{"formula": "BaCdOS", "sg": "P63mc", "case": "(11-20) surface, 8.3 Å film", "xc": "DFT-HSE06", "E_vac − E_VBM [eV]": 5.22}
{"formula": "BeHgZn2S4", "sg": "R3m", "case": "(11-20) slab, film thickness 5.6 Å", "xc": "vdW-DF2", "E_vac − E_VBM [eV]": 6.38}
{"formula": "K2TlBr3", "sg": "Immm", "case": "(010) slab, film thickness 13.1 Å", "xc": "DFT-HSE06", "E_vac − E_VBM [eV]": 6.20}
{"formula": "Sr3BeN2O", "sg": "P4/mmm", "case": "(110) surface, 13.2 Å film", "xc": "BEEF-vdW", "E_vac − E_VBM [eV]": 3.11}
{"formula": "TiRuO3", "sg": "P2_1/m", "case": "(100) slab, film thickness 10.4 Å", "xc": "SOGGA", "E_vac − E_VBM [eV]": 5.46}
{"formula": "ZnBr2", "case": "two-dimensional (2D) nanosheet", "xc": "DFT (LDA)", "E_vac − E_VBM [eV]": 7.04}
{"formula": "Cd3HgSeTe3", "sg": "Cm", "case": "(010) slab, film thickness 4.5 Å", "xc": "HISS", "E_vac − E_VBM [eV]": 6.11}
{"formula": "WMoSSe3", "sg": "Pm", "case": "two-dimensional (2D) nanosheet, 2 monolayers", "xc": "DFT-r2SCAN", "remark": "doubtful", "E_vac − E_VBM [eV]": 5.59}
{"formula": "Lu2CCl2", "sg": "R-3m", "case": "two-dimensional (2D) nanosheet, 1-layer", "xc": "PBEsol+D3(BJ)", "E_vac − E_VBM [eV]": 5.73}
{"formula": "BaSn2Te3", "sg": "P-1", "case": "(010) slab, film thickness 20.9 Å", "xc": "DFT-r2SCAN", "E_vac − E_VBM [eV]": 5.34}
{"formula": "α-BaCu2S2", "case": "(001) slab, film thickness 5.1 Å", "xc": "DFT (LDA)", "E_vac − E_VBM [eV]": 3.96}
{"formula": "In3Al2PAs4", "sg": "Imm2", "case": "(100) slab, film thickness 4.1 Å", "xc": "DFT-HSE06", "E_vac − E_VBM [eV]": 5.70}
{"formula": "Rb2NiCl5", "sg": "I4mm", "case": "(100) slab, film thickness 10.5 Å", "xc": "DFT (LDA)", "E_vac − E_VBM [eV]": 6.30}
{"formula": "AgNi2GaF8", "sg": "Cmmm", "case": "(010) slab, film thickness 10.1 Å", "xc": "WC", "E_vac − E_VBM [eV]": 5.95}
{"formula": "Ba2Se3", "sg": "P-1", "case": "(010) slab, film thickness 9.8 Å", "xc": "DFT-PBEsol", "E_vac − E_VBM [eV]": 3.77}
{"formula": "ScWN3", "sg": "P21/m", "case": "(010) surface, 5.2 Å film", "xc": "DFT-HSE06", "E_vac − E_VBM [eV]": 4.82}
{"formula": "In3Ga3STe5", "case": "neutral Te on the S site in a sheet, 60-atom host supercell", "xc": "DFT-r2SCAN", "remark": "doubtful", "E_vac − E_VBM [eV]": 5.37}
{"formula": "Rb2ZrCl2I4", "sg": "C2/m", "case": "(001) slab, film thickness 6.4 Å", "xc": "sX-LDA", "E_vac − E_VBM [eV]": 6.53}
{"formula": "Rb2NiBr4Cl2", "sg": "I4/mmm", "case": "(101) slab, film thickness 5.8 Å", "xc": "DFT-r2SCAN", "E_vac − E_VBM [eV]": 6.25}
{"formula": "RbAu2PSe4", "sg": "I222", "case": "(001) slab, film thickness 13.1 Å", "xc": "DFT-PBEsol", "E_vac − E_VBM [eV]": 5.09}
{"formula": "SnGe5", "sg": "Cmc2_1", "case": "(110) slab, slab thickness 12.3 Å, H-passivated", "xc": "DFT-r2SCAN", "E_vac − E_VBM [eV]": 4.50}
{"formula": "Tl2ReCl2Br4", "sg": "C2/m", "case": "(001) surface, 17.7 Å film", "xc": "HLE16", "remark": "not the ground state", "E_vac − E_VBM [eV]": 7.85}
{"formula": "TiMn2S6", "case": "two-dimensional (2D) nanosheet", "xc": "HISS", "E_vac − E_VBM [eV]": 6.28}
{"formula": "SnSi3CGe3", "sg": "R3m", "case": "(11-20) slab, film thickness 7.6 Å", "xc": "DFT-HSE06", "remark": "doubtful: this k-mesh is coarse for a metal", "E_vac − E_VBM [eV]": 4.96}